Within harmonic transition-state theory on rev-vdW-DF2, the Langmuir–Hinshelwood step Ir(CH₂CHCH₂)* + H* → Ir* + CH₃CHCH₂* on the Al/Ir-terminated (110) face of IrAl (remark: this method missed its lab check on barriers; a much lower path may exist) is found to have a log10 of the forward reaction rate per site in s⁻¹ at unit coverages and 200 °C of -2.1, a log10 of the forward reaction rate per site in s⁻¹ at unit coverages and 300 °C of 0.3, a log10 of the forward reaction rate per site in s⁻¹ at unit coverages and 400 °C of 2.1 and a log10 of the reverse rate coefficient in s⁻¹ per surface site at 300 °C, for unit coverages of the reacting species of 8.7.